crystal & space group & system & theory & remark & result \\
\hline
(Ga, Gd)-codoped AlN in the rocksalt structure (4.17% and 4.17% of cation sites, respectively) & - & stress-free, one quasi-random Al44Ga2Gd2N48 cell & r2SCAN+rVV10 & - & mean q$_B$(Al) 2.54 e; mean q$_B$(Gd) 1.88 e; mean q$_B$(Ga) 1.77 e; mean q$_B$(N) -2.48 e \\
amorphous InGaZnO4 & - & one Ar atom, at one cell's lowest site, centred 2.09 Å from the nearest atom of the undisturbed glass, closest contact Ar to Zn 2.49 Å & r2SCAN on r2SCAN+rVV10 geometries & not checked against measurements; a learned potential made the glass; bonds of the glass change & incorporation energy relative to the isolated gas species (negative if bound) 1.58 eV \\
Ni2Al3 & P-3m1 & V migration by the vacancy mechanism, on Ni's site, paired with a vacancy of Ni & r²SCAN & not checked against measurements; an upper bound; activation energies built on it missed their lab check & migration barrier within the (001) plane 2.64 eV; upper-bound activation energy for migration in three dimensions 3.40 eV; E$_{saddle}$,max (solute hops) − E$_{min}$ (solute–vacancy pair) 1.89 eV \\
dimerized Si(100)-(2×1) with one terminal Si-H bond per dimer atom & - & etch step F2(g) → F (on the site's neighbour Si) + F (on the site's neighbour Si), with the surface's Si-Si and Si-Si parted (the first reaction of F2 near the C-Si back bond of (*Si)2(*SiH)CH; C in place of the reacting Si atom), 1.18 nm² cell & RPBE//r2SCAN+rVV10 & not checked against measurements & E$_{rxn}$ (product minus isolated reactants) -4.78 eV \\
amorphous In-Ga-Zn oxide (In:Ga:Zn = 1:1:4) & - & O atom (bonded to 4 Zn; 2.89 Å from the defect) at an O vacancy holding two H (charge +2; as one H on metal and a hydroxyl; the missing O was bonded to 1 In, 1 Ga and 2 Zn; nearest metals Ga at 1.9 Å, Zn at 2.0 Å, In at 2.6 Å, Ga at 3.3 Å and Zn at 3.5 Å) & LAK on r2SCAN geometries & such values missed their lab check; a learned potential made the glass; the structure isn't a minimum in HSE06 & ¹⁷O C_Q 3.27 MHz \\
4H-silicon carbide & - & As$_{Si}$-Cl$_{C}$ associate, 4H polytype, charge -1, spin 1/2, on the hexagonal site of C and the hexagonal site of Si, about C1 symmetry, nucleus: C with 4 Si at 1.88 to 1.89 Å, 4.42 Å from the atom with the most spin & PBEsol on HSE06 geometries & - & isotropic HFCC for ¹³C 26.9 MHz; dipolar part of the ¹³C hyperfine interaction, (A∥ − A$_{iso}$)/2 1.05 MHz; local spin population from Voronoi analysis 0.013 electrons \\
F migration (outward) at PtSi(011) (Si termination) & - & axes b < a < c, the most weakly bound atom of an adsorbed layer of 5.1 F atoms/nm² (4 per cell), with the others left on the surface, from its most stable site 2.37 to 4.73 Å deep to that up to 2.37 Å deep & BEEF-vdW + harmonic transition-state theory on rescaled rev-vdW-DF2 geometries and vibrations & not checked against measurements & log₁₀(k/s⁻¹) at 200 °C -1.2; log₁₀(k/s⁻¹) at 300 °C 1.2; log₁₀(k/s⁻¹) at 400 °C 3.0 \\
C & Fd-3m & Mo on C's site, charge +2, atom: C with 4 C at 1.53 to 1.62 Å and 1 Mo at 2.17 Å, 2.2 Å from the defect & HSE06 ΔSCF on r2SCAN geometries & such values missed their lab check; one k-point can split like atoms by about 0.3 eV & ΔBE(C 1s) vs. defect-free bulk 2.53 eV \\
HfO2 & Pca21 & interstitial O next to interstitial O, charge +1, spin 1/2, about C1 symmetry, nucleus: O with 1 O at 1.43 Å and 2 Hf at 2.07 to 2.11 Å, part of the defect, 2.54 Å from the atom with the most spin & HSE & this charge is never the stable one; the electron may be partly the host's own & ¹⁷O isotropic hyperfine coupling constant -0.22 MHz; ¹⁷O dipolar hyperfine coupling T (A∥ = a$_{iso}$ + 2T) -4.02 MHz; ¹⁷O nuclear quadrupole coupling e²Qq/h -17.9 MHz; electric field gradient asymmetry parameter 0.31; local spin population from Voronoi analysis 0.016 electrons; p-projected spin magnetization within the atom's PAW sphere 0.016 electrons \\
Si$_{0.75}$Ge$_{0.25}$(110)/SiO$_2$ heterostructure with the Si$_{0.75}$Ge$_{0.25}$ epitaxially strained to Si & - & O atom (bonded to 1 B at 1.36 Å and 1 Si at 1.62 Å with an angle of 130°; bonded to the added B; 5.2 Å into the amorphous SiO2 from the interface) at a Si dangling bond (backed by three O) with B in place of the Si (charge 0; 4.1 Å into the amorphous SiO2 from the interface) in a stack & HSE06 ΔSCF & atoms' shifts narrowly missed their lab check; one small model of the interface & O 1s core-level shift relative to the same atom in the defect-free structure 0.30 eV \\
AlN(10$\bar{1}$0) with one NH$_2$ adsorbed at each top-layer Al site and one H at each top-layer N site & - & Al atom (in CH6AlN2; bonded to N and C, and to 2 N of the surface) of the adsorbed product of the step N-AlMe2* + N2H4 → N-AlMe(NHNH2)* + CH4 (earlier: AlMe3 monomer binds at N-H and loses Me as CH4), coverage 1.08 per nm² & PBEsol ΔSCF on r2SCAN+rVV10 geometries & its lab check passed, but had no case like this; its calibration, in a metal, may not carry over; the product may have lower forms & E$_B$(Al 2p3/2) (adsorbate-free surface E$_{vac}$ = 0, calibrated to one experimental line) 77.12 eV \\
a shorted capacitor of polar (Pca21) Hf0.5Zr0.5O2 (001) between Pt(110) electrodes & - & 8 cation planes thick, ordered alloy, fcc Pt strained to fit the film, abrupt single-domain model, polarization counted from cubic fluorite & PBEsol on r2SCAN+rVV10 geometries & the same calculation in r2SCAN+rVV10 missed its lab check; the electrode is strained by up to 5.7%; an electrode reconstructed; includes any change in the interface's bonding & switching-induced shift of the electron injection barrier (P away from minus toward the electrode) -0.80 eV \\
a single Na adatom on Rh(110) & - & - & transition-state theory on PBEsol & the same calculation in r2SCAN+rVV10 missed its lab check on barriers & hopping rate per path in the second easiest direction at 25 °C 83000 s⁻¹; hopping rate per path in the second easiest direction at 100 °C 2.7e+06 s⁻¹; hopping rate per path in the second easiest direction at 250 °C 1.4e+08 s⁻¹; hopping rate per path in the second easiest direction at 400 °C 1.3e+09 s⁻¹ \\
bare W(110) & - & C atom (in C4H10O2P; bonded to 2 H, C and P) of reacted BuPO3H2 (split into C4H10O2P (on W) and OH (on W)), coverage 0.67 per nm² & RPBE ΔSCF on r2SCAN+rVV10 geometries & its lab check passed, but had no case like this; other products may be lower & E$_B$(C 1s) (E$_F$ = 0, calibrated to one experimental line) 284.85 eV \\
Ru(0001) with 1 ML of H in fcc sites & - & C atom (bonded to 3 H and N) of intact adsorbed MeNH2, coverage 0.99 per nm² & r2SCAN ΔSCF on r2SCAN+rVV10 geometries & not checked against measurements & core-level C 1s binding-energy shift (relative to C bonded to 3 H and N in gaseous MeNH2, after adding the adsorbate-free surface's work function) -0.69 eV; initial-state part of the C 1s shift (relative to C bonded to 3 H and N in gaseous MeNH2, after adding the adsorbate-free surface's work function) 1.54 eV; final-state (screening) part of the C 1s shift (relative to C bonded to 3 H and N in gaseous MeNH2, after adding the adsorbate-free surface's work function) -2.23 eV \\
gaseous Ru(CO)4(py)⁻ & - & doublet, in loosely held pieces, anion of: tetracarbonyl(pyridine)ruthenium & ωB97X-D3(BJ) & - & Ru-C distance (min.) 1.882 angstrom; interatomic distance d(Ru-N) 6.940 angstrom \\
amorphous In-Zn oxide (In:Zn = 1:2) & - & O atom (bonded to 4 Zn; 3.85 Å from the defect) at interstitial H (charge -1; as H on metal; nearest metals Zn at 1.8 Å, In at 2.0 Å, Zn at 2.8 Å, Zn at 3.0 Å and In at 3.0 Å) & HSE06 on r2SCAN geometries & such values missed their lab check; a learned potential made the glass; usually not the lowest form at this charge; the sign means little, as η is near 1 & ¹⁷O C_Q 2.01 MHz \\
bare TiN(100) slab & - & one impact of a neutral 25 eV Ar atom, incident along the normal, on a line that passes 1.08 Å from N at the top and 1.12 Å from Ti 0.2 Å below the top, slab at 0 K, depths below the host's highest atom, negative above it & r2SCAN molecular dynamics & one trajectory, not a mean & projectile depth position (t = 38.5 fs) -0.71 angstrom; projectile depth position (t = 65.5 fs) -0.95 angstrom; projectile depth position (t = 88 fs) -1.57 angstrom; projectile depth position (t = 107.6 fs) -2.20 angstrom; projectile depth position (t = 140.7 fs) -3.37 angstrom; projectile depth position (t = 158.7 fs) -4.04 angstrom \\
(0001)-oriented β-Si$_3$N$_4$ with 6.0 NH$_2$ and 6.0 NH surface species per nm² & - & band of the Si-N stretch of NH2 bonded to Si (mixed with the motion of the slab's own bonds; 7 modes per cell) at the reacting site before the step N-H* + HfI4 → N-HfI3* + HI, 1.5 nm² cell & GGA-PBEsol & - & average length of the stretching bonds 1.732 angstrom \\
cubic ruthenium monosilicide & Pm$\bar{3}$m, #221 & Ar bound to the Ru vacancy, Ar next to 8 Si and 6 Ru, including the vacancy's formation, Ar taken from Ar gas, removed Ru referred to the pure element & PBEsol on rescaled r2SCAN geometries & not checked against measurements & E$_{sol}$ (no ZPE) 9.85 eV; impurity solution energy after r2SCAN zero-point correction 9.89 eV \\
hydrogenated amorphous silicon carbide (SiC:H) with 42% H (modelled as Si40C44H60) & - & reaction Si-C + H2S → Si-SH + H-C of one molecule with one Si-C bond, at one 1.88 Å bond picked as typical, with the attacked Si bonded to 4 C, and the leaving C to 2 H and 2 Si at angles of 107°, 108° and 111° to the bond, with the molecule beside it, before it reacts & r2SCAN+rVV10 & the glass is a bond-switching model & q$_{Bader}$(attacked Si) 2.72 e; Bader effective charge of the departing C atom -1.43 e; AIM charge on the sulfur atom from the reactant molecule 0.06 e; Bader charge q(H) of the transferred atom -0.06 e \\
an extra Rh atom in amorphous GeS2 & - & charge +2, Fermi level at mid-gap, mean over cells' lowest sites & r2SCAN+rVV10 on r2SCAN geometries & not checked against measurements; a learned potential made the glass; the guest binds to a flaw of the glass in some cells; an electronic state is unsure; charge or spin leaves the guest in some cells; the glass settled further in some cells & solution energy with respect to elemental bulk Rh 1.44 eV; formation energy with μ_Rh set to the energy of an isolated Rh atom -4.35 eV \\
hydroxylated (111) surface of bixbyite-type In$_2$O$_3$ with a bridging OH coverage of 3.4 nm⁻² & - & O atom (in HO2; bonded to H and O, and to In of the surface) of the adsorbed product of the step OH* + H2O2 → OOH* + H2O, coverage 0.56 per nm² & PBEsol ΔSCF on r2SCAN+rVV10 geometries & not checked against measurements; the product may have lower forms; less sure, as electrons probably drifted into a level that the hole pulls down & O 1s core-level shift with respect to O bound to H and another O in gaseous H$_2$O$_2$ -2.77 eV \\
ferroelectric lithium tantalate & R3c, #161 & Cu$_{Ta}$ defect & r²SCAN & - & minimum Cu–O interatomic distance in charge state +3 1.80 angstrom; Cu dopant offset from the lattice site at q = +3 0.68 angstrom; minimum Cu–O interatomic distance in charge state +2 1.85 angstrom; Cu dopant offset from the lattice site at q = +2 0.53 angstrom; minimum Cu–O interatomic distance in charge state -3 1.99 angstrom; Cu dopant offset from the lattice site at q = -3 0.08 angstrom \\